Calculated properties

Cd4SSeTe2 [Amm2, orthorhombic] by SevenNet-l3i5 (machine-learned potential) => volume per atom 32.0 Å^3/atom